Calculated properties

| Formula | Space group | Case | Functional | Remark | Surface formation energy [J m-2] |
|---|---|---|---|---|---|
| CsLaS2 | R-3m | (0001) surface | r2SCAN | - | 0.40 |
| orthorhombic Li₂BaMg₁₀ | Fmmm, No. 69 | (111) slab | r2SCAN | - | 0.63 |
| tetragonal ZnInAlTe₄ | I4̄, No. 82 | (101) slab | r2SCAN | may be polar | 0.35 |
| NaBrF4 | I4/mcm | (111) surface | r2SCAN+rVV10 | - | 0.36 |
| triclinic ordered Hf₀.₇₅Zr₀.₂₅O₂ | P1, No. 1 | (11̄1) slab | r2SCAN | - | 1.42 |
| cubic Sc₂N | Fd3̄m, No. 227 | (111) slab | r2SCAN | - | 1.82 |
| orthorhombic LiScSiO₄ | Pnma, No. 62 | (121) slab | r2SCAN+rVV10 | - | 1.44 |
| SbTeS3 | P21/m | (013) surface | r2SCAN+rVV10 | perhaps lowered by a distortion | 0.10 |